Computed values

HSE06 run on Cd4ZnTe5 (Cm), (010) surface, 6.8 Å film finished: average nearest-neighbour interatomic distance = 2.729 Å, z_max − z_min of the slab's atomic positions = 5.002 Å, separation of the closest pair of atoms = 2.599 Å